DFT results

Calculations on the C_i defect in 2H-WSe2 with hybrid DFT (HSE06) (remark: a lower state may be missing; this method missed its lab check) yield a transition level above valence band (0/-1) of 0.81 eV, a transition level below conduction band (0/-1) of 0.70 eV, a transition level above valence band (-1/-2) of 1.19 eV and a transition level below conduction band (-1/-2) of 0.32 eV.